Q: What does r2SCAN molecular dynamics give for one impact of a neutral 5 eV F atom on rearranged amorphous SiO2 with F (normally incident, aimed 0.56 Å from F at depth 1.4 Å and 0.92 Å from Si at depth 2.3 Å, substrate temperature 0 K, depths relative to the highest substrate atom, negative above it) (remark: one trajectory, not a mean; a learned potential made the glass)?
A: The instantaneous separation r between the projectile and its nearest neighbour at 1.3 fs is 2.85 Å, the instantaneous separation r between the projectile and its nearest neighbour at 10.1 fs is 2.23 Å, the instantaneous separation r between the projectile and its nearest neighbour at 19 fs is 1.64 Å, the instantaneous separation r between the projectile and its nearest neighbour at 23.7 fs is 1.49 Å, the instantaneous separation r between the projectile and its nearest neighbour at 37.5 fs is 2.11 Å and the instantaneous separation r between the projectile and its nearest neighbour at 58.8 fs is 1.67 Å.

Task: estimate the r2SCAN molecular dynamics result for one impact of a neutral 5 eV Cl atom on Si(100)-(2×1), with one F on each dimer atom (incident along the normal, aimed at a point 0.1 Å from the highest Si atom, on a line that passes 0.59 Å from F 1.5 Å above the top and 0.10 Å from Si at the top, slab at 0 K, depths below the host's highest atom, negative above it) (remark: one trajectory, not a mean).
Answer: instantaneous separation r between the projectile and its nearest neighbour at 1.3 fs 3.24 Å, instantaneous separation r between the projectile and its nearest neighbour at 13.2 fs 2.63 Å, instantaneous separation r between the projectile and its nearest neighbour at 25.4 fs 2.05 Å, instantaneous separation r between the projectile and its nearest neighbour at 35.5 fs 1.79 Å, instantaneous separation r between the projectile and its nearest neighbour at 42.6 fs 1.91 Å and instantaneous separation r between the projectile and its nearest neighbour at 67.6 fs 2.64 Å